Fe3Co2Pt (space group P4/mmm), -2.25% biaxial strain in the (001) plane by MACE-MPA-0 (machine-learned potential) -> total energy per atom referenced to zero strain 2.251 meV/atom, mean in-plane stress σ_∥ (positive = tensile) -1.359 GPa